Computed values

Formula & Space group & System & Functional & Remark & Result \\
\hline
GaHf2N & P6_3/mmc, No. 194 & uniaxially strained by +1.5% along [1-100], zero transverse strain & HSE06 & - & energy relative to the unstrained cell 3.332 meV/atom; uniaxial stress, positive in tension 4.540 GPa \\
NOP & I2_12_12_1, No. 24 & +2% biaxial strain in (010), no Poisson relaxation & PBEsol & - & energy relative to the unstrained cell 4.798 meV/atom; mean in-plane stress, positive in tension 3.379 GPa \\
wurtzite MgSe & P63mc & +1% biaxial strain in the (0001) plane & PET-MAD-S 1.6 (machine-learned potential) & - & energy relative to the unstrained cell 1.358 meV/atom; mean in-plane stress, positive in tension 0.795 GPa \\
PdPtH6 & R-3 & +0.8% biaxial strain in the (10-10) plane & SevenNet-l3i5 (machine-learned potential) & - & energy relative to the unstrained cell 0.149 meV/atom; mean in-plane stress, positive in tension 0.387 GPa \\
magnesite (CMgO3) & R-3c, No. 167 & uniaxial strain ∥ [1-100]: -3% & PBEsol & - & energy relative to the unstrained cell 5.948 meV/atom; uniaxial stress, positive in tension -6.597 GPa \\
Mo3WO12 & Cm & +2.4% biaxial strain in the (001) plane, other dimensions held & r2SCAN & - & energy relative to the unstrained cell 12.90 meV/atom; mean in-plane stress, positive in tension 5.520 GPa \\
Mg2SiO4 & P-3m1 & +2% biaxial strain in the (0001) plane & r2SCAN & - & energy relative to the unstrained cell 6.058 meV/atom; mean in-plane stress, positive in tension 4.478 GPa \\
ilmenite-type ZnSnO3 & R-3 & +1.2% uniaxial strain along [0001] & r2SCAN+rVV10 & - & energy relative to the unstrained cell 0.931 meV/atom; uniaxial stress, positive in tension 2.207 GPa \\
Sb3Se2 & R-3m, No. 166 & -3.6% (0001) biaxial strain & PBEsol & doubtful & energy relative to the unstrained cell 13.53 meV/atom \\
CaS3 & Aea2, No. 41 & -2.25% biaxial strain in (001), no Poisson relaxation & r2SCAN+D3(BJ)-ATM & - & energy relative to the unstrained cell 7.562 meV/atom; mean in-plane stress, positive in tension -2.595 GPa \\
AsGaNa & C2/m, No. 12 & -1% (001) biaxial strain & B3LYP & - & energy relative to the unstrained cell 1.081 meV/atom; mean in-plane stress, positive in tension -0.725 GPa \\
MgC2 & P42/mnm & +1.6% biaxial strain in the (110) plane & PBEsol & - & energy relative to the unstrained cell 3.488 meV/atom; mean in-plane stress, positive in tension 2.952 GPa \\
Cu2O2Sr & I4_1/amd, No. 141 & +1.5% (001) biaxial strain & PET-OMAD-S (machine-learned potential) & - & energy relative to the unstrained cell 1.630 meV/atom; mean in-plane stress, positive in tension 1.209 GPa \\
CdGaAlSSe3 & P1 & -1% biaxial strain in the (001) plane & PBEsol & - & energy relative to the unstrained cell 0.652 meV/atom; mean in-plane stress, positive in tension -0.434 GPa \\
GeHgRb2Se4 & I-42m, No. 121 & -1.5% (100) biaxial strain & PBEsol & - & energy relative to the unstrained cell 2.280 meV/atom; mean in-plane stress, positive in tension -0.859 GPa \\
B2 AlRu & Pm-3m, No. 221 & uniaxial strain ∥ [001]: -1.2% & PET-OMAD-S (machine-learned potential) & - & energy relative to the unstrained cell 1.136 meV/atom; uniaxial stress, positive in tension -2.347 GPa \\